PBEsol on HSE06 geometries run on β-Ga2O3 (C2/m), Fe on Ga's site next to In on Ga's site, charge 0, spin 5/2, on the Ga site with 6 O at a mean 2.00 Å and the Ga site with 6 O at a mean 2.00 Å, about C1 symmetry, nucleus: In with 6 O at 2.08 to 2.19 Å, part of the defect, 3.1 Å from the atom with the most spin finished: quadrupole coupling eQVzz/h of ¹¹⁵In = 96.9 MHz, net spin on the atom (in its Voronoi cell) = 0.005 electrons
r2SCAN on HSE06 geometries run on cubic In2O3, Ga–Mo complex (Ga_In–Mo_In), charge +2, spin 1/2, on the In site with 6 O at a mean 2.19 Å and the In site with 6 O at a mean 2.19 Å, about C1 symmetry, nucleus: In with 6 O at 2.11 to 2.30 Å, 3.37 Å from the atom with the most spin finished: quadrupole coupling eQVzz/h of ¹¹⁵In = 166 MHz, net spin on the atom (in its Voronoi cell) = 0.012 electrons
HSE06 hybrid DFT run on GaInO₄Zn (P2/m), Ga-site Tc, Ga and Zn ordered in rows, charge 0, spin 2, about Cs symmetry, nucleus: In with 6 O at 2.14 to 2.22 Å, 3.64 Å from the atom with the most spin, mean of 2 alike finished: quadrupole coupling eQVzz/h of ¹¹⁵In = 157 MHz, field-gradient asymmetry η = 0.89, net spin on the atom (in its Voronoi cell) = 0.005 electrons, net s spin on the atom (in its PAW sphere) = 0.003 electrons, net p spin on the atom (in its PAW sphere) = 0.002 electrons, net d spin on the atom (in its PAW sphere) = 0.001 electrons
HSE06 hybrid DFT run on wurtzite ZnO (P6_3mc), In–N complex (In_Zn–N_O), charge +1, spin 1/2, about C1 symmetry, nucleus: In with 3 O at 2.05 to 2.07 Å and 1 N at 2.07 Å, part of the defect, 2.07 Å from the atom with the most spin finished: quadrupole coupling eQVzz/h of ¹¹⁵In = -162 MHz, field-gradient asymmetry η = 0.52, net spin on the atom (in its Voronoi cell) = -0.004 electrons, net s spin on the atom (in its PAW sphere) = -0.008 electrons, net p spin on the atom (in its PAW sphere) = -0.007 electrons, net d spin on the atom (in its PAW sphere) = 0.006 electrons
r2SCAN on HSE06 geometries run on rutile SnO2 (P42/mnm), In on Sn's site next to In on Sn's site, charge 0, spin 1, about Cs symmetry, nucleus: In with 6 O at 2.07 to 2.23 Å, part of the defect, 2.23 Å from the atom with the most spin finished: quadrupole coupling eQVzz/h of ¹¹⁵In = -108 MHz, net spin on the atom (in its Voronoi cell) = -0.006 electrons